{"formula": "bare θ-TaN(0001), ending in Ta", "case": "ordered monolayer of the thiol C6H6S (R-SH → RS* + ½ H2, R = phenyl), 3.84 molecules per nm², 2 per cell", "xc": "BEEF-vdW on rev-vdW-DF2 geometries", "remark": "this kind of calculation missed its lab check; such changes were mostly too negative; a ring has leant over, and binds through its carbons", "overlayer-induced change in work function ΔW [eV]": -2.06}
{"formula": "bare tetragonal SrTiO3(001), SrO-ended", "case": "ordered monolayer of the phosphonic acid C8H19O3P (R-PO(OH)2 → RPO3H* + H*, R = octyl, H* on a surface anion), 3.3 molecules per nm², 1 per cell", "xc": "r2SCAN+rVV10 on rev-vdW-DF2 geometries", "remark": "this kind of calculation missed its lab check; such changes were mostly too negative", "WF shift vs. uncoated substrate (flat-band vacuum-level step) [eV]": 2.09}
{"formula": "hydroxylated monoclinic HfO2(-111), with 2.3 terminal OH and 2.3 bridging OH per nm²", "case": "ordered monolayer of the silanetriol C18H40O3Si (O-H* + R-Si(OH)3 → O-Si(OH)2R* + H2O, R = octadecyl), 4.58 molecules per nm², 2 per cell", "xc": "rev-vdW-DF2", "remark": "this kind of calculation missed its lab check; such changes were mostly too negative; the silanes aren't cross-linked", "WF shift vs. uncoated substrate (flat-band vacuum-level step) [eV]": -0.07}
{"formula": "bare hexagonal La2O3(0001)", "case": "ordered monolayer of the carboxylic acid C9H18O2 (R-COOH → RCOO* + H*, R = octyl, H* on a surface anion), 2.99 molecules per nm², 2 per cell", "xc": "rev-vdW-DF2", "remark": "this kind of calculation missed its lab check; such changes were mostly too negative; includes a rearrangement of the surface", "WF shift vs. uncoated substrate (flat-band vacuum-level step) [eV]": -0.83}
{"formula": "clean NiAl(110) surface", "case": "ordered monolayer of the phosphonic acid C11H23O3P (R-PO(OH)2 → RPO3H* + ½ H2, R = undec-10-enyl), 4.33 molecules/nm², 1 per cell", "xc": "r2SCAN+rVV10 on rev-vdW-DF2 geometries", "remark": "this kind of calculation missed its lab check; such changes were mostly too negative", "overlayer-induced change in work function ΔW [eV]": -1.72}
{"formula": "bare CoSi2(111), ending in a Si-Co-Si trilayer", "case": "ordered monolayer of the thiol C8H18S (R-SH → RS* + ½ H2, R = octyl), 4.1 molecules/nm², 2 per cell", "xc": "optB88-vdW on rev-vdW-DF2 geometries", "remark": "this kind of calculation missed its lab check; such changes were mostly too negative; noisy by about 0.05 eV", "overlayer-induced change in work function ΔW [eV]": -1.75}
{"formula": "Ni(111) (clean surface)", "case": "ordered monolayer of the phosphonic acid C12H24F3O3P (R-PO(OH)2 → RPO3H* + ½ H2, R = 12,12,12-trifluorododecyl), 4.81 molecules/nm², 1 per cell", "xc": "r2SCAN+rVV10 on rev-vdW-DF2 geometries", "remark": "this kind of calculation missed its lab check; such changes were mostly too negative", "overlayer-induced change in work function ΔW [eV]": 0.81}
{"formula": "Al(111) (clean surface)", "case": "ordered monolayer of the carboxylic acid C13H23F3O2 (R-COOH → RCOO* + ½ H2, R = 12,12,12-trifluorododecyl), 4.84 molecules/nm², 1 per cell", "xc": "optB88-vdW on rev-vdW-DF2 geometries", "remark": "this kind of calculation missed its lab check; such changes were mostly too negative; noisy by about 0.05 eV; a thicker slab binds a little more weakly", "overlayer-induced change in work function ΔW [eV]": -0.03}